Sr$_{2}$CuSbS$_{5}$ (Cmc2$_{1}$, #36) was studied in r2SCAN meta-GGA, where its nearest-neighbour bond length d(Cu–S) equals 2.20 Å, its nearest-neighbour bond length d(Sb–S) equals 2.49 Å and its nearest-neighbour bond length d(Sr–S) equals 2.93 Å.
Within r2SCAN meta-GGA, Ag$_{2}$CuSn intermetallic (F$\bar{4}$3m, #216) is found to have a nearest-neighbour Ag–Ag distance of 2.83 Å, a nearest-neighbour bond length d(Ag–Cu) of 2.83 Å and a nearest-neighbour bond length d(Ag–Sn) of 2.83 Å.
potassium gadolinium copper selenide (KGd$_{2}$CuSe$_{4}$) (Cmcm, #63) was studied in r2SCAN+rVV10, where its nearest-neighbour bond length d(Cu–Se) equals 2.45 Å, its nearest-neighbour bond length d(Gd–Se) equals 2.84 Å and its nearest-neighbour bond length d(K–Se) equals 3.20 Å.
Within r2SCAN meta-GGA, SrWON$_{2}$ (P2$_{1}$/c, #14) is found to have a nearest-neighbour bond length d(W–N) of 1.81 Å, a nearest-neighbour bond length d(W–O) of 1.97 Å and a nearest-neighbour bond length d(Sr–O) of 2.57 Å.
Within r2SCAN meta-GGA, calcium indium germanide (Ca$_{2}$InGe) (Amm2, #38) is found to have a nearest-neighbour bond length d(In–Ge) of 2.75 Å and a nearest-neighbour bond length d(Ca–Ge) of 3.16 Å.
BaAuBi$_{3}$ intermetallic (Pmn2$_{1}$, #31) was studied in r2SCAN+rVV10, where its nearest-neighbour bond length d(Au–Bi) equals 2.82 Å and its nearest-neighbour bond length d(Ba–Bi) equals 3.46 Å.
Pd$_{2}$CuSn intermetallic (Pmma, #51) was studied in r2SCAN meta-GGA, where its nearest-neighbour bond length d(Pd–Cu) equals 2.69 Å and its nearest-neighbour bond length d(Pd–Sn) equals 2.73 Å.
ZrTeSe2 (P21/m) was studied in r2SCAN+rVV10, where its nearest-neighbour bond length d(Te–Se) equals 2.57 Å and its nearest-neighbour bond length d(Zr–Se) equals 2.74 Å.